Computed values

## 4H-silicon carbide, pair made of a Mg substitutional on Si and a Ti substitutional on Si, 4H polytype, charge -2, C1 symmetry
r²SCAN results
average Mg–C bond length over 4 bonds to the defect Mg: 2.081 angstrom
total spin magnetic moment: 0 Bohr magnetons